Calculations on C14H10As4 [P-1, No. 2] with rVV10 yield a heat of formation of 0.1 eV atom⁻¹.